Formula  Space group  Case  Theory  Remark  Result  measured
Al$_2$Pt$_2$Sr(1 0 1) slab  I4/mmm, no. 139  terminated by half a plane of Sr, with Al beneath  r²SCAN  -  isotropic surface stress f (tensile positive) 1.1 N/m  -
Mn$_3$YBa$_4$O$_{12}$(01$\bar{1}$2) slab  R$\bar{3}$m, no. 166  BaO-terminated, with Ba beneath  r²SCAN  -  E$_{surf}$ 0.98 J/m²  -
wurtz-stannite MgCu$_2$SiS$_4$  -  S-site vacancy, Wyckoff position 2a at (0, 0.36, 0.89), chemical potentials most favourable to the defect  r2SCAN with HSE06 band edges  further charges may be stable  formation energy with the Fermi level at midgap 2.41 eV  -
α-Al2O3  R-3c  Ta on Al's site  HSE  -  zero-phonon energy for hole capture at a centre of charge +1 4.37 eV; Franck-Condon shift d$_{FC}$ for capture of a hole by a center of charge +1 1.18 eV; average phonon energy ⟨ħω⟩ for hole trapping at a defect of charge +1 94 meV; S (Huang–Rhys, lower bound) for h⁺ capture at q = +1 12.6; classical activation energy for non-radiative capture of a hole by the defect with charge +1 2.15 eV; free-to-bound emission peak (radiative hole capture, initial q = +1) 3.18 eV  -
InS  I4/mmm  (110) surface, ending in InS over InS, from the bulk band edges  HSE  -  electron affinity χ 4.27 eV  -
NbAlSr$_4$O$_8$  P2$_1$/c, no. 14  La replacing Sr, Wyckoff 4e, x = 0.21, y = 0.22, z = 0.55  r2SCAN with HSE06 band edges  further charges may be stable  number of singly occupied orbitals in the +1 charge state 0.00; number of singly occupied orbitals in the 0 charge state 1  -
MgCaCl$_4$  P2/m, no. 10  -  r2SCAN+rVV10  -  exfoliation energy 10.1 meV Å⁻²; E$_{exfoliation}$ 43 meV per atom; exfoliation energy from a more stable stacking 10.7 meV Å⁻²; ionisation energy of the monolayer 8.62 eV; χ (monolayer) 2.38 eV  -
MgSrBaAsP(1 0 0) slab  Cmc2$_1$, no. 36  MgSrBaAsP-terminated, with MgSrBaAsP beneath, from the bulk band edges  HSE  -  electron affinity χ 2.29 eV  -
antiferroelectric KCN(1 0 1) slab  -  CN-terminated, with K beneath  r²SCAN  -  displacement of surface carbon atoms away from the middle of the slab -0.18 Å; displacement of surface nitrogen atoms away from the middle of the slab -0.17 Å  -
Ir  P63/mmc  (10-11) surface, ending in Ir over Ir and Ir  r²SCAN  -  E$_{vac}$ − E$_F$ 5.39 eV  Ir (Fm-3m): work function = 5.3 eV (clean surface in vacuum)
ordered ZnSe$_{0.875}$S$_{0.125}$  F$\bar{4}$3m, no. 216  Zn-site vacancy, Wyckoff 16e, x = 0.62, y = 0.62, z = 0.62  r2SCAN with HSE06 band edges  -  emission bandwidth at 300 K for electron capture by a center of charge -1 0.34 eV  -
MgZn3O4  Cm  (11-1) surface, ending in MgZnO2 over Zn2O2, from the bulk band edges  r²SCAN  -  valence band maximum below the vacuum level 5.57 eV  -